Calculated properties

Au1 Rh2 Y4, (10-11)-oriented film, thickness ≈ 12 Å, indices referred to the ordered cell, La substituted for the outermost Y | DFT-r2SCAN | work function 2.48 eV
Al2 N2 Ta1 Ti3 (space group P3m1), substitutional sulfur on the nitrogen site (S_N) (next to 3 Ta and 3 Ti), 1 in every 8 substituted | mBEEF | density of states within about 0.4 eV of the Fermi level 0.448 states/eV per atom
SrCo2Ga3 (space group Cmcm), neutral Co interstitial, 24-atom cell | r2SCAN+rVV10 | density of states within about 0.4 eV of the Fermi level 0.573 states/eV per atom | spin polarisation near the Fermi level -26.13 % | net spin moment of the cell 8.826 μB | largest spin moment on one atom 1.788 μB
Mn5Si (space group P-62m), neutral Si-on-Mn antisite (next to 9 Mn and 3 Si), 36-atom cell, Mn-rich | DFT-r2SCAN (remark: doubtful: the reference from which the result counts may be unsound) | formation energy -5.43 eV
Ba1 Ga1 Sb3 Sn1 (space group P2_1/m), neutral antimony vacancy (V_Sb) (next to 3 Sn), 24-atom simulation cell, with respect to the elemental phases | AM05 (remark: doubtful: it includes the strain energy of another functional's geometry) | formation energy 1.17 eV
Al2 Ga1 Mg2 (001) surface (space group P2/m), 13.8 Å thick film | DFT-r2SCAN | surface energy 1.02 J/m²
Nb1 Rh3 Ti2 (110) surface (space group P4/mmm), 4.1 Å thick film | DFT-r2SCAN | surface energy 2.13 J/m²
HfMn2O3 (space group P-62c) | DFT-r2SCAN | density of states within about 0.4 eV of the Fermi level 0.269 states/eV per atom | spin polarisation near the Fermi level -84.83 % | largest spin moment on one atom 4.086 μB | energy of mixing from HfO and MnO in the P-62m structure -146.0 meV/atom